Simulation summary

formula	case	theory	remark	out-of-plane polar displacement of cations relative to anions in cation layer 1 [Å]	out-of-plane polar displacement of cations relative to anions in cation layer 2 [Å]	out-of-plane polar displacement of cations relative to anions in cation layer 3 [Å]	out-of-plane polar displacement of cations relative to anions in cation layer 4 [Å]	out-of-plane polar displacement of cations relative to anions in cation layer 5 [Å]	out-of-plane polar displacement of cations relative to anions in cation layer 6 [Å]
a shorted capacitor of tetragonal (P4mm) PbZr0.5Ti0.5O3 (001) between TiN(001) electrodes	16 cation planes thick, ending in (Zr,Ti)O2 below and PbO above, ordered alloy, rock-salt TiN strained to fit the film, abrupt single-domain model, polarized away from the top interface, planes counted from the interface that the polarization points away from	r2SCAN+rVV10	not checked against measurements; the electrode is strained by up to 5.5%	0.56	0.36	0.48	0.36	0.47	0.35